First-principles data

[r²SCAN with spin–orbit coupling] AgCrF4 [Pmna]: magnetic anisotropy constant = 0.014 MJ/m³, magnetic anisotropy energy = 0.0068 meV per magnetic atom
[HSE06 with spin–orbit coupling] NO6TeY [Cmce], p-type conduction: Seebeck coefficient at 300 K (doping 1e+21 per cm³) = 75 μV/K
[r²SCAN+rVV10] AuCsSe3 [C2/c]: field gradient Vzz (Au) = -47.2 ×10²¹ V/m², field gradient's asymmetry (Au) = 0.05
[r2SCAN] Ir4NiRu4 [I4/mmm], 193Ir Mössbauer spectrum: quadrupole splitting (Ir) = 0.67 mm/s, field gradient Vzz (Ir) = 4.31 ×10²¹ V/m², field gradient's asymmetry (Ir) = 0.25